DFT results

At the N12 level, a substitutional bismuth impurity at the antimony site (BiSb) (next to 3 Pt and 1 Sb) in Pt3IrSb8 in No. 148 (6.25% Bi) shows a density of states within about 0.4 eV of the Fermi level of 0.382 states/eV per atom.